Computed values

Al<sub>4</sub>P<sub>3</sub>As (R3m) | PBE | elastic constant C13 39.63 GPa | elastic constant C33 156.6 GPa | elastic constant C44 39.85 GPa | Poisson's ratio (Hill average) 0.259 | Vickers hardness (empirical estimate) 6.824 GPa | longitudinal speed of sound in a polycrystal 7.222 km/s
anatase-type ZrO<sub>2</sub> (I4<sub>1</sub>/amd), yttrium substituting for zirconium, 1 in every 10 substituted | PBEsol | net spin moment of the cell 1 μB | largest spin moment on one atom 0.094 μB
(100) rutile GeO<sub>2</sub> surface, 17.7 Å thick layer | PBEsol | computed band gap 1.85 eV; vs expt.: bulk GeO2 (rutile, P42/mnm): band gap 4.68 eV
Sn4S5Se3 (P3m1), Br substituting for Se (site 3 of 3), 16.7% Br | PBE+D3(BJ) | lattice constant a 3.733 Å | lattice constant c 23.79 Å | mean distance from the doped site to its 3 nearest neighbours 2.950 Å | change in volume per atom 1.266 %
(111) NaTl-type ZnLi surface (Fd-3m), 17.8 Å thick layer | PBE | mean distance to the nearest neighbour 2.621 Å | distance between the film's outermost nuclei 16.91 Å | shortest distance between two atoms 2.569 Å
(010) SiGe<sub>2</sub>N<sub>4</sub> surface (P2<sub>1</sub>/m), 7.6 Å thick layer | PBEsol+D3 | ionization energy 5.91 eV
(001) orthorhombic NaBF<sub>4</sub> surface, 3.5 Å thick layer | r2SCAN | surface energy 0.20 J/m²
Rh<sub>4</sub>ZnMgO<sub>8</sub> (F-43m) | SevenNet-l3i5 (machine-learned potential) | elastic Debye temperature 338.6 K
Ge<sub>5</sub>Si (P3m1), gallium substituting for silicon, 1 in every 4 substituted | PET-OMat-S (machine-learned potential) | substitution energy 0.08 eV
(110) Cu<sub>2</sub>AgPt surface (Pmm2), 4.4 Å thick layer | LDA (remark: doubtful: it includes the strain energy of another functional's geometry) | surface energy 1.89 J/m²
SnS<sub>2</sub>, freestanding sheet | PBE+D3(BJ) | electron affinity 5.01 eV
Ti<sub>6</sub>CN<sub>5</sub> (C2/m), oxygen substituting for nitrogen (site 3 of 3), 20% O-doped | r2SCAN | density of states within about 0.4 eV of the Fermi level 0.395 states/eV per atom